Calculated properties

PBEsol on HSE06 geometries run on wurtzite zinc oxide (P63mc), potassium-on-zinc substitution, charge 0, spin 1/2, about Cs symmetry, nucleus: Zn with 4 O at 1.95 to 1.98 Å, 3.32 Å from the atom with the most spin (remark: another electronic state than HSE06's) finished: quadrupole coupling eQVzz/h of ⁶⁷Zn = -1.82 MHz, net spin on the atom (in its Voronoi cell) = 0.003 electrons